First-principles data

| compound | space group | system | functional | γ_surf [J/m^2] |
|---|---|---|---|---|
| AlB6Hf2(10-10) surface | #191 | 4.6-Å-thick slab | r2SCAN meta-GGA | 3.36 |